[r2SCAN] TaMoW₂ in Fm3̄m, #225: VRH Poisson's ratio = 0.313, aggregate compressional wave velocity VP = 5.167 km/s, transverse wave speed cT in a polycrystalline solid = 2.695 km/s, ΘD (elastic) = 354.0 K
[HSE06] RbLi2As in R-3m: computed minimum direct band gap = 1.062 eV, hole conductivity effective mass (directional harmonic mean) = 0.387 m0
[PBEsol+SOC] HfVSi₂O₇ in C2, #5, at a pressure of 4.5 GPa: largest single-site spin moment (m_max) = 2.570 μB, largest orbital moment magnitude on any atom = 0.047 μB
[HSE06+BSE] Pb2H2O2ClBr in P3m1: n at 589 nm including e–h interaction = 2.443